Crystal & Symmetry & Functional & Mass density [g/cm³] & Decomposition energy (negative if stable) [meV atom⁻¹] & E$_{coh}$ per atom [eV atom⁻¹] & Total DOS at the Fermi energy [per eV per atom] \\
\hline
trigonal Ba1 Co3 Sc1 & P3m1 & DFT-r2SCAN & 4.87 & 80 & 4.13 & 0.95 \\